First-principles data

TaNbMoMn (space group F-43m), (110) surface, 6.6 Å film
functional: DFT-HSE06
magnetic moment: 0.63 μB/atom

Na3NbSe4 (space group I-43m), (001) surface, 14.7 Å film
functional: DFT-r2SCAN
electron affinity: 4.35 eV

calcium iridium nickel antimonide (Ca2IrNi4Sb3) (space group C222), point defect Cu_Ni (site 3 of 3), substitution level 1/12
functional: HISS
density of states within about 0.4 eV of the Fermi level: 0.498 states/eV per atom

intermetallic Ta2VFe3 (space group R-3m), neutral antisite vanadium on the Fe sublattice, vs. pure elements, 24 atoms/cell
functional: PET-OMat-S (machine-learned potential)
formation energy: 0.15 eV